Computed values

Crystal; Symmetry; Case; Functional; Remark; Result
PtTaSe5; Cmcm, no. 63; two-dimensional crystal, layer number N = 1; rev-vdW-DF2; doubtful; near-Fermi-level density of states (DOS, window half-width ≈ 0.2 eV) 0.256 states/eV per atom
Sc4RhPt2Zn; R-3m; -; DFT-r2SCAN; -; near-Fermi-level density of states (DOS, window half-width ≈ 0.2 eV) 0.504 states/eV per atom
AlCu3Ag4(11-20) slab; R3m, no. 160; 4.2 Å slab; DFT (LDA); -; near-Fermi-level density of states (DOS, window half-width ≈ 0.2 eV) 0.437 states/eV per atom
MoNi2Zn; -; (110) film, about 7 Å thick, with Ti for the outermost Mo; BEEF-vdW; -; near-Fermi-level density of states (DOS, window half-width ≈ 0.2 eV) 0.831 states/eV per atom
InAgSe2(11-20) slab; R-3m, no. 166; 5.9 Å slab; DFT-r2SCAN; -; near-Fermi-level density of states (DOS, window half-width ≈ 0.2 eV) 0.258 states/eV per atom
tetragonal YC2; I4/mmm, no. 139; -; MS0; -; "near-Fermi-level density of states (DOS, window half-width ≈ 0.2 eV) 0.242 states/eV per atom; mean magnitude of the group velocity on the Fermi surface 9.648 10⁵ m/s"
Zn5Sc6Si(010) slab; Cmmm, no. 65; 14.0 Å slab; DFT-PBEsol; -; near-Fermi-level density of states (DOS, window half-width ≈ 0.2 eV) 0.931 states/eV per atom
MnGaSn; I4/mmm; (001) surface, 18.3 Å film; PBEsol+SOC; -; "near-Fermi-level density of states (DOS, window half-width ≈ 0.2 eV) 0.664 states/eV per atom; maximum site-projected spin moment 2.413 μ_B; maximum absolute local orbital moment 0.029 μ_B"
CsCl-type AlY(110) slab; -; 5.0 Å slab; DFT-PBEsol; -; near-Fermi-level density of states (DOS, window half-width ≈ 0.2 eV) 0.730 states/eV per atom
Al5ZnCo4; P4/mmm, no. 123; -; vdW-DF; -; near-Fermi-level density of states (DOS, window half-width ≈ 0.2 eV) 0.515 states/eV per atom
Al3RuTa2(10-10) slab; P63/mmc, no. 194; 4.4 Å slab; DFT-HSE06; -; near-Fermi-level density of states (DOS, window half-width ≈ 0.2 eV) 0.347 states/eV per atom
Au3Mn; I4/mmm, no. 139; -; DFT (LDA); -; "near-Fermi-level density of states (DOS, window half-width ≈ 0.2 eV) 0.417 states/eV per atom; mean magnitude of the group velocity on the Fermi surface 6.678 10⁵ m/s; near-EF spin polarization -30.33 %; maximum site-projected spin moment 4.052 μ_B"